Calculated properties

Within a fit to the RPA's screening (on r2SCAN's bands), BaAu2SnTe4 (space group I222) is found to have an inverse screening length μ of 1.15 Å⁻¹.